{"formula": "amorphous InGaZnO4 with a low mass density of 5.53 g cm⁻³", "case": "O atom (bonded to 2 In and 1 Zn; 3.08 Å from the defect) at an O vacancy holding one H (charge +1; as H on metal; the missing O was bonded to 3 In and 1 Ga; nearest metals Ga at 1.9 Å, In at 2.2 Å, In at 2.4 Å, In at 2.6 Å and Zn at 3.3 Å)", "xc": "LAK on r²SCAN geometries", "remark": "such values missed their lab check; a learned potential made the glass; includes a lasting rearrangement of the glass", "¹⁷O quadrupolar coupling constant C_Q [MHz]": 3.90}